Computed values

| Crystal | Space group | Functional | Mean atomic volume [Å³/atom] |
|---|---|---|---|
| monoclinic Mg2ScWO6 | C2/m, no. 12 | SevenNet-l3i5 (machine-learned potential) | 11.5 |